When P42/nmc tetragonal ZrO<sub>2</sub> containing 12.5% gadolinium and 12.5% tantalum on the metal sites (σ = 0, single SQS configuration, Zr<sub>24</sub>Gd<sub>4</sub>Ta<sub>4</sub>O<sub>64</sub>) is calculated with HSE06 on r²SCAN+rVV10 geometries (remark: not checked against measurements; 4f levels left out), the calculated bandgap energy (counting any defect levels) is 5.4 eV.

We ran DFT-LDA on layered hexagonal (held flat) GaN (clamped to the wurtzite phase's (0001) plane at -3% biaxial strain) (remark: the same calculation in HSE06 missed its lab check) and found that its calculated bandgap energy is 1.7 eV.

We ran HSE06 on r²SCAN+rVV10 geometries on In-doped layered hexagonal AlN (4.17% of cation sites, layers held flat) (σ = 0, single SQS configuration, Al<sub>46</sub>In<sub>2</sub>N<sub>48</sub>) (remark: this method missed its lab check) and found that its calculated bandgap energy (counting any defect levels) is 4.4 eV.

When P21/c ZrO<sub>2</sub> with 6.25% of the cations replaced by Te (σ = 0, single SQS configuration, Zr<sub>30</sub>Te<sub>2</sub>O<sub>64</sub>) is calculated with HSE06 on r²SCAN+rVV10 geometries (remark: not checked against measurements), the calculated bandgap energy (counting any defect levels) is 4.3 eV.

We ran HSE06 on r²SCAN+rVV10 geometries on rutile TiO<sub>2</sub> (orthorhombic Imma film, (110) orientation, biaxial strain of -2%) (remark: not checked against measurements) and found that its calculated bandgap energy is 3.5 eV.

We ran GGA-PBEsol on layered hexagonal (held flat) GaN with Zn on 8.33% of the cation sites and Hf on 8.33% of the cation sites (stress-free, one quasi-random Ga40Zn4Hf4N48 cell) (remark: the same calculation in HSE06 missed its lab check) and found that its calculated bandgap energy (counting any defect levels) is 1.2 eV.

When an anatase TiO<sub>2</sub> supercell of 8 formula units with 1 Pb substituting for Ti and 2 F for O (most stable of the configurations tested, unstressed P-42m structure) is calculated with DD-PBE0 on r²SCAN+rVV10 geometries (remark: not checked against measurements), the calculated bandgap energy is 3.4 eV.

When Y/Ta co-substituted Pca2₁ ZrO<sub>2</sub> (Y on 12.5% of cation sites, Ta on 12.5% of cation sites) (zero stress, single Zr<sub>24</sub>Y<sub>4</sub>Ta<sub>4</sub>O<sub>64</sub> SQS, homogeneous polarization switching via Pbcm, O ions crossing the cation planes) is calculated with HSE06 on r²SCAN+rVV10 geometries, the calculated bandgap energy (at the transition state) is 5.1 eV.

When P42/nmc HfO<sub>2</sub> containing 6.25 cation% Al, 6.25 cation% Y and compensating vacancies on 3.12% of O sites (σ = 0, single SQS configuration, Hf<sub>28</sub>Al<sub>2</sub>Y<sub>2</sub>O<sub>62</sub>) is calculated with GGA-PBEsol (remark: not checked against measurements; the tetragonal cell is distorted, and is tetragonal only on average), the calculated bandgap energy (counting any defect levels) is 4.2 eV.

We ran HSE06 on r²SCAN+rVV10 geometries on a rutile cell of 8 TiO<sub>2</sub> formula units with 1 Ti replaced with Bi and 1 H inserted interstitially (lowest-energy config. found, stress σ = 0, s.g. P1) (remark: not checked against measurements) and found that its calculated bandgap energy is 2.8 eV.

When (Li, V)-codoped w-AlN with Li on 8.33% and V on 8.33% of cation sites (σ = 0, single SQS configuration, Al<sub>40</sub>Li<sub>4</sub>V<sub>4</sub>N<sub>48</sub>) is calculated with HSE (remark: this method missed its lab check; only r2SCAN+rVV10 found the lowest electronic state), the calculated bandgap energy (counting any defect levels) is 0.9 eV.

When wurtzite ZnO containing 25 at.% calcium relative to total cations ((0001) film, -1% biaxial strain, one Zn<sub>36</sub>Ca<sub>12</sub>O<sub>48</sub> SQS) is calculated with DFT-LDA (remark: the same calculation in HSE06 missed its lab check), the calculated bandgap energy (counting any defect levels) is 1.5 eV.

When a 180° ferroelectric domain wall lying in the (10-10) plane of wurtzite AlP (IDB* zigzag inversion domain boundary, +3% biaxial strain perpendicular to the c axis) is calculated with HSE06 on r²SCAN+rVV10 geometries (remark: not checked against measurements; small changes of the gap are unreliable), the calculated bandgap energy (of a single domain, on the supercell's k-mesh) is 2.4 eV, the calculated bandgap energy (with the walls, on the supercell's k-mesh) is 2.3 eV, the upward shift of the valence band top from its single-domain position is 0.07 eV and the conduction-band edge shift relative to a single domain is -0.03 eV.

We ran DD-PBE0 on r²SCAN+rVV10 geometries on Sc-substituted rutile TiO<sub>2</sub> (8-f.u. supercell, 2 Sc_Ti, 1 oxygen vacancy) (energetically preferred among the configurations studied, mechanically free, space group No. 44 (Imm2)) (remark: not checked against measurements) and found that its calculated bandgap energy is 3.9 eV.

When charge-compensated W-doped polar orthorhombic Hf<sub>0.5</sub>Zr<sub>0.5</sub>O<sub>2</sub> (Pca2_1) with W on 12.5% and vacancies on 6.25% of the cation sites (σ = 0, single SQS configuration, Zr<sub>14</sub>Hf<sub>12</sub>W<sub>4</sub>O<sub>64</sub>) is calculated with DFT-LDA (remark: not checked against measurements; the polar phase is strongly distorted), the calculated bandgap energy (counting any defect levels) is 2.4 eV.

When La–Sc co-doped polar o-phase Hf<sub>0.5</sub>Zr<sub>0.5</sub>O<sub>2</sub> (Pca2_1) with La on 3.12% and Sc on 3.12% of cation sites, compensated by vacancies on 1.56% of O sites (fully relaxed, one Hf<sub>15</sub>Zr<sub>15</sub>LaScO<sub>63</sub> SQS, uniform switching through the tetragonal P4_2/nmc structure) is calculated with HSE06 on r²SCAN+rVV10 geometries (remark: the tetragonal structure is distorted), the calculated bandgap energy (at the transition state) is 5.4 eV.

We ran HSE06 on r²SCAN+rVV10 geometries on zincblende AlN containing substitutional Hf (4.17 at.%, cation basis) and C (4.17 at.%, anion basis) (σ = 0, single SQS configuration, Al<sub>46</sub>Hf<sub>2</sub>C<sub>2</sub>N<sub>46</sub>) (remark: this method missed its lab check) and found that its calculated bandgap energy (counting any defect levels) is 3.6 eV.

We ran rev-vdW-DF2 on few-layer WS<sub>2</sub> (N = 4) stacked as AbA–BaB–AcA–CaC (stacking written from the bottom layer up, anion sites capitalized) (remark: not checked against measurements) and found that its calculated bandgap energy is 1.1 eV.

When monoclinic (P21/c) ZrO2 with Y on 6.25% of the cation sites and compensating vacancies on 1.56% of the O sites, with the dopants filling adjacent cation planes in turn, normal to the polar phase's b axis (stress-free, Zr30Y2O63 cell) is calculated with HSE06 on r²SCAN+rVV10 geometries (remark: not checked against measurements), the calculated bandgap energy (counting any defect levels) is 5.0 eV.

We ran HSE06 on r²SCAN+rVV10 geometries on polar orthorhombic (Pca21) Hf0.5Zr0.5O2 with Ti on 6.25% of the cation sites ((001) film at 0% biaxial strain, one quasi-random Hf15Zr15Ti2O64 cell, uniform polarization reversal with oxygen crossing the cation planes, through Pbcm) and found that its calculated bandgap energy (at the transition state) is 4.7 eV.

When Ti-doped tetragonal HfO<sub>2</sub> (P42/nmc) with 18.8% of the cation sites substituted (σ = 0, single SQS configuration, Hf<sub>26</sub>Ti<sub>6</sub>O<sub>64</sub>) is calculated with HSE06 on r²SCAN+rVV10 geometries (remark: not checked against measurements; the tetragonal cell is distorted, and is tetragonal only on average), the calculated bandgap energy (counting any defect levels) is 4.7 eV.

We ran HSE06 on r²SCAN+rVV10 geometries on Bi-doped anatase TiO<sub>2</sub> with 2 Bi substituting for Ti and 1 oxygen vacancy per 16 formula units (most stable of the configurations tested, unstressed P-1 structure) (remark: not checked against measurements; the anatase cell is partly reconstructed) and found that its calculated bandgap energy is 3.1 eV.

We ran GGA-PBEsol on tetragonal (P42/nmc) ZrO2 with Si on 6.25% of the cation sites (clamped to the polar phase's (111) plane at +1% biaxial strain, in its own lowest orientation, one quasi-random Zr30Si2O64 cell) (remark: not checked against measurements; the tetragonal cell is distorted, and is tetragonal only on average) and found that its calculated bandgap energy (counting any defect levels) is 4.0 eV.

We ran HSE06 on r²SCAN+rVV10 geometries on centrosymmetric orthorhombic (Pbcn) Hf<sub>0.5</sub>Zr<sub>0.5</sub>O<sub>2</sub> with Ce dopants on 6.25% of the metal sites (ε<sub>xx</sub> = ε<sub>yy</sub> = -2% referred to the polar phase's (001) plane, this phase's own lowest-energy orientation, one SQS realization, Hf<sub>15</sub>Zr<sub>15</sub>Ce<sub>2</sub>O<sub>64</sub>) (remark: not checked against measurements) and found that its calculated bandgap energy (counting any defect levels) is 4.2 eV.

When antipolar orthorhombic (Pbca) Hf0.5Zr0.5O2 with Gd on 12.5% of the cation sites, Ce on 6.25% of the cation sites and compensating vacancies on 3.12% of the O sites (stress-free, one quasi-random Hf13Zr13Gd4Ce2O62 cell) is calculated with HSE06 on r²SCAN+rVV10 geometries (remark: not checked against measurements; the antipolar phase is strongly distorted; 4f levels left out), the calculated bandgap energy (counting any defect levels) is 3.6 eV.

We ran DFT-LDA on wurtzite Al0.75Sc0.25N with Ca on 2.08% of the cation sites and O on 2.08% of the anion sites (stress-free, one quasi-random Al35Sc12CaN47O cell) (remark: the same calculation in HSE06 missed its lab check) and found that its calculated bandgap energy (counting any defect levels) is 3.1 eV.

When Ta/N co-substituted tetragonal ZrO<sub>2</sub> of space group P42/nmc, with Ta on 12.5% of cation sites and N on 6.25% of anion sites (σ = 0, single SQS configuration, Zr<sub>28</sub>Ta<sub>4</sub>O<sub>60</sub>N<sub>4</sub>) is calculated with HSE (remark: not checked against measurements), the calculated bandgap energy (counting any defect levels) is 5.0 eV.

When antipolar Pbca-Hf<sub>0.5</sub>Zr<sub>0.5</sub>O<sub>2</sub> with 6.25% of the host cations replaced by yttrium and 1.56% of the oxygen sites left vacant to compensate (ε<sub>xx</sub> = ε<sub>yy</sub> = -2% referred to the polar phase's (001) plane, this phase's own lowest-energy orientation, one SQS realization, Hf<sub>15</sub>Zr<sub>15</sub>Y<sub>2</sub>O<sub>63</sub>) is calculated with DFT-LDA (remark: not checked against measurements), the calculated bandgap energy (counting any defect levels) is 3.5 eV.

We ran HSE06 on r²SCAN+rVV10 geometries on layered hexagonal (held flat) Al0.83Sc0.17N with Ga on 16.7% of the cation sites (stress-free, one quasi-random Al32Sc8Ga8N48 cell) (remark: this method missed its lab check) and found that its calculated bandgap energy (counting any defect levels) is 3.6 eV.

We ran r²SCAN+rVV10 on Mg-doped rocksalt ZnO with 33.3% of the cation sites substituted (σ = 0, single SQS configuration, Zn<sub>32</sub>Mg<sub>16</sub>O<sub>48</sub>) (remark: the same calculation in HSE06 missed its lab check) and found that its calculated bandgap energy (counting any defect levels) is 2.4 eV.

When polar orthorhombic (Pca21) HfO2 with Al on 6.25% of the cation sites, Si on 3.12% of the cation sites and compensating vacancies on 1.56% of the O sites (stress-free, one quasi-random Hf29Al2SiO63 cell, uniform polarization reversal with oxygen crossing the cation planes, through Pbcm) is calculated with HSE06 on r²SCAN+rVV10 geometries, the calculated bandgap energy (at the transition state) is 5.2 eV.

When the antipolar Pbca phase of Hf<sub>0.5</sub>Zr<sub>0.5</sub>O<sub>2</sub> (ε<sub>xx</sub> = ε<sub>yy</sub> = +1% referred to the polar phase's (111) plane, this phase's own lowest-energy orientation, one SQS realization, Hf<sub>16</sub>Zr<sub>16</sub>O<sub>64</sub>) is calculated with HSE06 on r²SCAN+rVV10 geometries (remark: not checked against measurements), the calculated bandgap energy is 5.6 eV.